Calculated properties

DD-PBE0 on HSE06 geometries gives a bismuth dopant on a hafnium site in baddeleyite-type hafnium dioxide (charge 0, spin 1/2, about C1 symmetry, nucleus: O with 2 Hf at 2.06 to 2.07 Å and 1 Bi at 2.19 Å, 2.19 Å from the atom with the most spin) (remark: this charge is never the stable one; the sign means little, as η is near 1) an e²qQ/h for ¹⁷O of -2.32 MHz.
PBEsol ΔSCF on r²SCAN+rVV10 geometries predicts that an N atom (bonded to O, and to Ta of the surface) of intact adsorbed NO on bare cubic TaN(100), distorted (coverage 0.65 per nm²) (remark: not checked against measurements; the thin slab distorts; the surface is metastable, as it has a lower form; the slab is probably too thin, so it may be 0.4 eV off; a bond of the surface opens) has an EB(N 1s) + Φ(adsorbate-free surface) − EB(N 1s of N bonded to 3 H in gas-phase NH3) of -4.25 eV.
PBEsol on rescaled r²SCAN geometries predicts that a freestanding [001]-oriented nanowire, 0.43 nm in diameter, of titanium trialuminide [I4/mmm] (D0₂₂ structure, 8 atoms per repeat, Al6Ti2) (remark: not checked against measurements; partly reconstructed from the ideal cut) has a formation energy per atom relative to the parent bulk crystal at 0 K of 1.954 eV atom⁻¹ and an effective surface energy γ_eff at 0 K (excess energy per nominal area) of 2.17 J m-2.
HSE06 hybrid DFT predicts that vacant Ga site near the interface of pseudomorphic Al0.5Ga0.5N on GaN(0001) (4.1 Å from interface 1 toward the Al0.5Ga0.5N interior, Ga-face ((0001)) GaN abutting Al0.5Ga0.5N, 4 N neighbour shell) (remark: one site in one model; this method missed its lab check) has an isotropic hyperfine coupling constant A_iso of the 14N nucleus with the most spin density, charge state -2 of 31.8 MHz.
DFT (PBEsol) gives zinc(II) oxide [P63mc] (B4 structure, tensile axis ∥ [2-1-13], uniaxial stress state) a true stress at 15% tensile strain of 17.3 GPa, a true stress at 17.5% tensile strain of 19.4 GPa, a true stress at 19.2% tensile strain of 20.0 GPa, a true stress at 20% tensile strain of 19.9 GPa and a true stress at 20.6% tensile strain of 19.6 GPa.
LC-ωPBE-D3(BJ)/SMD//B3LYP-D4 predicts that the water-induced splitting of the Si–N linkage of SiF3-N(SiH3)2 (a molecular model of silicon nitride) in aqueous media (in neat water with 2 additional explicit waters, associative route) (remark: this method missed its lab check; ωB97M-V's Si-N barriers are far below those from measured etch rates) has a Gibbs free energy barrier at 25 °C (largest rise from the reactants or any preceding minimum) of 44.6 kJ/mol and a log₁₀(k_TST/s⁻¹) per bond (pure H₂O, 25 °C) of 5.0.
optB88-vdW//rev-vdW-DF2 gives the reaction CO* → C* + O* on Ru/Si-terminated CsCl-type RuSi(110) precovered with 6.2 CO per nm² (0.97 nm² cell) (remark: not checked against measurements) an energy change of the surface reaction, each species adsorbed on its own of 0.45 eV.
r2SCAN meta-GGA predicts that an O atom (bonded to 2 In and 1 Zn; 3.37 Å from the defect) at an O vacancy with one H 3.6 Å away (charge -1; as H on metal; the missing O was bonded to 1 In and 3 Zn; the metals nearest to the vacant site are In at 2.0 Å, Zn at 2.1 Å, In at 2.4 Å, In at 2.6 Å and Zn at 3.1 Å) in non-crystalline In-Zn oxide of metal composition In:Zn = 1:1 (remark: not checked against measurements; a learned potential made the glass; it may ionize in a larger cell; metals trap two of the electrons, and in HSE06 such forms are almost never as stable as charge +1; without the cell's charged background, about 0.2 eV higher per unit of positive charge; with the core hole its sign may differ) has an initial-state contribution to the O 1s binding energy shift from the average over O atoms in the defect-free film of -0.49 eV and a defect-induced initial-state shift in the O 1s binding energy of the same atom of 0.15 eV.